DFT results

In$_2$Al$_3$AsBi$_4$ (R3m) by PET-OMAD-S (machine-learned potential) → second-order elastic constant C$_{44}$ 17.38 GPa, ν (Hill average) 0.304, longitudinal wave velocity of the polycrystalline aggregate 3.242 km/s, polycrystalline transverse sound velocity 1.719 km/s, Debye temperature derived from elastic moduli 179.7 K
Cu$_3$PdNi$_4$ (R$\bar{3}$m) by EAM (force field) → second-order elastic constant C$_{44}$ 53.66 GPa, frequency of the highest optical mode at Γ in the computed cell 299.0 cm⁻¹, PdNi–CuNi mixing energy (R$\bar{3}$m endmembers as reference) 3.439 meV atom⁻¹, ν (Hill average) 0.302, longitudinal wave velocity of the polycrystalline aggregate 4.842 km/s, polycrystalline transverse sound velocity 2.579 km/s
ScPdCuSn (F-43m) by HSE06 → second-order elastic constant C$_{44}$ 69.66 GPa, ν (Hill average) 0.366
CsGeSbCl6 (P312) by PET-OMAD-S (machine-learned potential) → second-order elastic constant C$_{44}$ 5.58 GPa, ν (Hill average) 0.360, longitudinal wave velocity of the polycrystalline aggregate 2.523 km/s, polycrystalline transverse sound velocity 1.181 km/s, Debye temperature derived from elastic moduli 121.2 K
palladinite (PdO) by r2SCAN → second-order elastic constant C$_{44}$ 26.49 GPa, ν (Hill average) 0.406, longitudinal wave velocity of the polycrystalline aggregate 5.320 km/s, polycrystalline transverse sound velocity 2.120 km/s, Debye temperature derived from elastic moduli 307.8 K
BaAl2Se4 (I4/m) by MACE-MPA-0 (machine-learned potential) → second-order elastic constant C$_{44}$ 5.95 GPa, ν (Hill average) 0.341, longitudinal wave velocity of the polycrystalline aggregate 2.826 km/s, polycrystalline transverse sound velocity 1.389 km/s, Debye temperature derived from elastic moduli 150.4 K
SrSnF$_6$ (R$\bar{3}$) by PET-MAD-S 1.6 (machine-learned potential) → second-order elastic constant C$_{44}$ 18.55 GPa, ν (Hill average) 0.287, longitudinal wave velocity of the polycrystalline aggregate 4.074 km/s, polycrystalline transverse sound velocity 2.226 km/s, Debye temperature derived from elastic moduli 313.1 K
NaInSiF6 (P312) by PET-MAD-S 1.6 (machine-learned potential) → second-order elastic constant C$_{44}$ 8.79 GPa, ν (Hill average) 0.390, longitudinal wave velocity of the polycrystalline aggregate 3.459 km/s, polycrystalline transverse sound velocity 1.472 km/s, Debye temperature derived from elastic moduli 195.9 K
Sc$_4$TiNbIn$_6$ (I4/mmm) by PET-OMat-S (machine-learned potential) → second-order elastic constant C$_{44}$ 63.93 GPa, ν (Hill average) 0.260, longitudinal wave velocity of the polycrystalline aggregate 4.654 km/s, polycrystalline transverse sound velocity 2.651 km/s, Debye temperature derived from elastic moduli 316.3 K
TiZnSb (P4/nmm) by PET-OMat-S (machine-learned potential) → second-order elastic constant C$_{44}$ 18.37 GPa, ν (Hill average) 0.331
CaIn$_2$As$_2$ (R$\bar{3}$m) by PBEsol → second-order elastic constant C$_{44}$ 27.95 GPa, ν (Hill average) 0.252, longitudinal wave velocity of the polycrystalline aggregate 4.166 km/s, polycrystalline transverse sound velocity 2.398 km/s, Debye temperature derived from elastic moduli 266.3 K
La2O (P63mc) by PBEsol → second-order elastic constant C$_{44}$ 7.37 GPa, ν (Hill average) 0.363, longitudinal wave velocity of the polycrystalline aggregate 3.270 km/s, polycrystalline transverse sound velocity 1.518 km/s, Debye temperature derived from elastic moduli 175.1 K